First-principles data

Compound, Space group, System, Theory, Result, lab value
SeZr2, Pnnm, -, r²SCAN+rVV10, formation energy -1.09 eV per atom, -
AgAs2In3Te2(0 0 1) surface, P-4m2, -, r²SCAN, ionization potential 5.51 eV, -
EuGe2-type calcium disilicide, P-3m1, -, r²SCAN, density 2.49 g/cm³; energy above competing phases 20 meV/atom; cohesive energy 4.22 eV/atom; states at Fermi level 0.16 per eV per atom, CaSi2 (R-3m): density 2.5 g/cm³ (298 K)
CuIn3Sb2Te2, Cm, (20-1) surface, r²SCAN+rVV10, surface energy 0.47 J/m², -